Simulation summary

TiPb<sub>3</sub>O<sub>5</sub> [P2<sub>1</sub>, monoclinic], electrons as charge carriers by HSE06 + SOC -> 900 K Seebeck coefficient when doped to 1e+18 carriers per cubic centimeter -722 uV/K, 900 K Seebeck coefficient when doped to 1e+19 carriers per cubic centimeter -524 uV/K, 900 K Seebeck coefficient when doped to 1e+20 carriers per cubic centimeter -326 uV/K, 900 K Seebeck coefficient when doped to 1e+21 carriers per cubic centimeter -131 uV/K
BaCaTe2 [R-3m] by r2SCAN and r2SCAN+rVV10 -> electronic contribution to the dielectric constant 5.74, lattice contribution to the permittivity ε<sub>latt</sub> 5.60, refractive index n 2.40, Δn 0.021, R (below E<sub>g</sub>) 0.169, high-frequency polarizability α<sub>∞</sub> 21.8 Å³ per formula unit
Pd<sub>5</sub>La [P6/mmm, hexagonal] by r2SCAN -> superconducting pairing gap 0.35 meV, relative width of the superconducting gap distribution 77 %, London penetration depth λ<sub>L</sub> 64 nm, ξ 110 nm, phonon-enhanced Sommerfeld coefficient 28 mJ/(K² mol of formula units), N_↑(E<sub>F</sub>) + N_↓(E<sub>F</sub>) 1.17 per eV per atom
ZrHf<sub>3</sub>O<sub>8</sub> [P-1, triclinic], electrons as charge carriers by HSE06 + SOC -> 900 K Seebeck coefficient when doped to 1e+18 carriers per cubic centimeter -730 uV/K, 900 K Seebeck coefficient when doped to 1e+19 carriers per cubic centimeter -532 uV/K, 900 K Seebeck coefficient when doped to 1e+20 carriers per cubic centimeter -335 uV/K, 900 K Seebeck coefficient when doped to 1e+21 carriers per cubic centimeter -154 uV/K
zinc(II) sulfide [P3m1, trigonal] by r2SCAN -> centre wavenumber of the strongest Raman band 273 1/cm, % of total integrated Raman intensity in the dominant peak 36, Raman scattering efficiency of the most intense mode 13 ×10⁻⁹ per cm per sr, total Raman scattering efficiency S 37 ×10⁻⁹ per cm per sr, average electronic dielectric constant 5.42 [experiment: ZnS (zinc blende, F-43m): electronic permittivity 5.1]
Sr<sub>3</sub>Te<sub>4</sub>O<sub>11</sub> [P-1, triclinic] by r2SCAN -> nearest-neighbour Te–O distance 1.85 angstrom, nearest-neighbour Sr–O distance 2.44 angstrom
HgTl<sub>2</sub>SiSe<sub>4</sub> [I-42m, tetragonal], electrons as charge carriers by HSE06 + SOC -> (PF/τ)_max (300 K) 4.5 ×10¹⁰ W/(m K² s), (PF/τ)_max (600 K) 15 ×10¹⁰ W/(m K² s), (PF/τ)_max (900 K) 26 ×10¹⁰ W/(m K² s)
CuGaSeS [Cc] by r2SCAN -> refractive index n for polarisation along θ = 45° from z, φ = 180° from x 2.867, n (E ∥ b) 2.887, refractive index n for polarisation along θ = 45° from z, φ = 0° from x 2.911
Be<sub>4</sub>NaSbO<sub>7</sub> [P6<sub>3</sub>mc, hexagonal], at 300 K by r2SCAN -> median MFP of heat-carrying phonons 130 nm, median group velocity v<sub>g</sub> of the heat carriers 4.7 km s⁻¹, median relaxation time of heat-carrying phonons 20 ps
GaIrLi<sub>2</sub> [F-43m, cubic], hole transport by HSE06 + SOC -> 600 K Seebeck coefficient when doped to 1e+18 carriers per cubic centimeter -7 uV/K, 600 K Seebeck coefficient when doped to 1e+19 carriers per cubic centimeter -7 uV/K, 600 K Seebeck coefficient when doped to 1e+20 carriers per cubic centimeter -7 uV/K, 600 K Seebeck coefficient when doped to 1e+21 carriers per cubic centimeter -8 uV/K
Ag3TaTe2Se2 [Cmm2], holes by r2SCAN + SOC -> maximum S²σ/τ at 300 K for abs(S) ≥ 100 μV/K 2.8 ×10¹⁰ W/(m K² s), maximum S²σ/τ at 600 K for abs(S) ≥ 100 μV/K 21 ×10¹⁰ W/(m K² s)
Bi<sub>2</sub>Ca<sub>4</sub>O<sub>9</sub> [P-3c1, trigonal] by r2SCAN (remark: without LO-TO splitting) -> highest-frequency Γ mode without LO–TO splitting 604 1/cm
ZrPtAl [P-62c] by PBEsol + SOC -> Fermi-surface rms of the electron group velocity 0.22 ×10⁶ m/s, ħω_ln 13 meV, λ-weighted rms phonon frequency √⟨ω²⟩ 17 meV, product λ⟨ω²⟩ of electron-phonon coupling strength and mean-square phonon energy 110 meV², λ-weighted median phonon energy 13 meV, ħω_max 41 meV
CuPt-ordered InGaAs2 [R3m], holes by r2SCAN + SOC (remark: The undoped crystal's own electrons and holes change the coefficient by 10 μV/K or more up to 10¹⁸ per cm³ at 300 K, up to 10¹⁹ at 600 K and up to 10¹⁹ at 900 K, and the second set's often at heavier doping and lower temperature too. Those values, of which some even have their sign reversed, hang on the gap, and on giving electrons and holes the same relaxation time. r2SCAN usually makes a gap too narrow. HSE06 gives these bands a gap of 0.38 eV) -> 600 K Seebeck coefficient when doped to 1e+18 carriers per cubic centimeter -48 uV/K, 600 K Seebeck coefficient when doped to 1e+19 carriers per cubic centimeter 243 uV/K, 600 K Seebeck coefficient when doped to 1e+20 carriers per cubic centimeter 174 uV/K, 600 K Seebeck coefficient when doped to 1e+21 carriers per cubic centimeter 71 uV/K
RbCaAs [P4/nmm], at 600 K by r2SCAN+rVV10 -> median phonon group velocity (heat-carrying modes, κ<sub>max</sub> direction) 1.4 km s⁻¹, κ-weighted median phonon lifetime for transport along the most conductive direction 1.3 ps
strontium zinc oxide [Pna2<sub>1</sub>, orthorhombic], electrons as charge carriers by HSE06 + SOC -> 600 K Seebeck coefficient when doped to 1e+18 carriers per cubic centimeter -454 uV/K, 600 K Seebeck coefficient when doped to 1e+19 carriers per cubic centimeter -260 uV/K, 600 K Seebeck coefficient when doped to 1e+20 carriers per cubic centimeter -97 uV/K